Within r2SCAN, CsF6H3Pb (space group No. 148) is found to have a mean atomic volume of 15.5 Å3/atom.

Within r2SCAN, Au2GeSiY2 (space group No. 156) is found to have a mean atomic volume of 20.8 Å3/atom.